Computed values

orthorhombic F3 H1 Tl2 (Immm, No. 71) by rev-vdW-DF2 → formation energy from the elements -1.75 eV per atom
cubic Cu3 O6 W1 (Pa-3, No. 205) by r2SCAN+U → K0 134 GPa
hexagonal Ge3 Sc5 (P63/mcm, No. 193) by r²SCAN → volume per atom 20.1 Å³/atom
rhombohedral B6 O12 W1 (R-3, No. 148), temperature: 300 by r²SCAN → maximum directional lattice thermal conductivity at 300 K from the Boltzmann transport equation with r2SCAN 3.02 W/(m K), isotope-pure κph at T = 300 K, averaged over directions (BTE, r2SCAN) 2.65 W/(m K), four-phonon scattering rate of heat-carrying phonons normalized to their total rate at 300 K (Boltzmann equation, r2SCAN functional) 19.1 %, κ-weighted median phonon MFP (r2SCAN, BTE, 300 K) 20.2 nm, aa component of the lattice thermal conductivity tensor at 300 K (BTE with r2SCAN force constants) 2.40 W/(m K), b-axis lattice thermal conductivity at 300 K from the Boltzmann transport equation with r2SCAN 2.40 W/(m K)
tetragonal ordered Hg0.5Cd0.5Se (P-4m2, No. 115), temperature: 300 by r2SCAN+rVV10 → κph ∥ c (300 K, BTE, r2SCAN) 0.53 W/(m K)
In3SeS3 (R3m) by r2SCAN+rVV10 → net magnetization 0.00 μB per atom
triclinic Sr2RuC18H18Br6 (P-1, No. 2) by r2SCAN+rVV10 → volume per atom 12.1 Å³/atom
triclinic ordered K0.5Na0.5P3 (P1, No. 1), temperature: 300 by Boltzmann equation in PBEsol → mean frequency-normalised phonon broadening at 300 K from Boltzmann transport with the PBEsol functional 11.34 %
orthorhombic Cu1 Fe1 Se1 Te1 (Pmm2, No. 25) by HSE → computed lowest direct bandgap 0.98 eV
rhombohedral Al1 Si1 Te1 (R-3m, No. 166) by r2SCAN+rVV10 → net magnetization 0.00 μB per atom
cubic Cr2 Ta1 (Fd-3m, No. 227), (1 0 0) slab, non-spin-polarized by r2SCAN+rVV10 → γ_surf 3.97 J/m2
orthorhombic Rb2 Sn1 Te4 (Pnma, No. 62) by r2SCAN+rVV10 → K0 17 GPa